Compound; Space group; System; Functional; Adsorption energy of N by BEEF-vdW [eV]
LaZn₂; Imma, #74; (0 1 1) facet; BEEF-vdW, on RPBE's structures; -1.22
ThTcRuP₂; I4̄m2, #119; (0 0 1) facet; BEEF-vdW, on RPBE's structures; -1.13